Computed values

compound; symmetry; case; method; remark; result
La2TiGaO6; P4/mmm; at 20 GPa; PBE; doubtful; "density of states at the Fermi level 0.321 states/eV per atom; spin polarisation near the Fermi level 52.11 %"
MnP-type NiSi; Pnma; -; PBE; -; density of states at the Fermi level 0.235 states/eV per atom
Na2In3Sn2Pb; Pmmm; -; PBE; -; density of states at the Fermi level 0.507 states/eV per atom
TiVSi2; Cmmm; at 12 GPa; PBE; -; "density of states at the Fermi level 0.633 states/eV per atom; mean Fermi velocity 3.293 10⁵ m/s"